Calculated properties

DFT-PBE gives AgFe [R-3m] ((10-10) in-plane biaxial strain of -0.8%) a unit-cell edge length c of 13.77 Å, a mass density of 9.065 g/cm^3, a mean distance to the closest neighbouring atom of 2.726 Å, a shortest Fe–neighbor distance in the first coordination shell of 2.726 Å, a d_max from Fe to its first coordination shell of 2.791 Å and a lattice strain Δd/d_0 of the (10-10) planes of 0.720 %.
DFT (r2SCAN) gives MgTl3 [P63/mmc] (under uniaxial strain of +3% in the [11-20] direction) a density of states within about 0.2 eV of the Fermi energy of 0.427 states/eV per atom.